Simulation summary

According to DFT (r2SCAN), a Ga atom (bonded to 4 O; 3.42 Å from the defect) at interstitial H (charge -1; as a hydroxyl; nearest metals Zn at 2.4 Å, Ga at 2.5 Å, Zn at 2.6 Å, Ga at 2.7 Å and Zn at 2.7 Å) in amorphous mixed oxide of indium, gallium and zinc in the atomic proportions 1:2:1 (remark: not checked against measurements; a learned potential made the glass; it may ionize in a larger cell; metals trap two of the electrons, and in HSE06 such forms are almost never as stable as charge +1; without the cell's charged background, about 0.2 eV higher per unit of positive charge; with the core hole its sign may differ) has a Ga 1s binding energy shift without final-state effects, relative to the Ga average in the defect-free film of 0.08 eV and a Ga 1s binding energy shift without final-state effects, relative to the same atom in the absence of the defect of -0.02 eV.